| compound | space group | method | temperature derivative of thermal pressure in the a direction at 300 K [MPa/K] | b-axis thermal pressure coefficient at 300 K [MPa/K] | c-axis thermal pressure coefficient at 300 K [MPa/K] |
|---|---|---|---|---|---|
| ordered CdTe0.5Se0.5 | P-4m2 | r2SCAN+rVV10 | 0.57 | 0.57 | 0.52 |
| ZrGeSb | P4/nmm | DFT (r2SCAN) | 3.5 | 3.5 | 2.8 |
| Mo2Ga2C | P63/mmc | DFT (r2SCAN) | 3.5 | 3.5 | 4.2 |
| ordered BeSn0.5Ge0.5As2 | I-4 | DFT (r2SCAN) | 1.3 | 1.3 | 1.4 |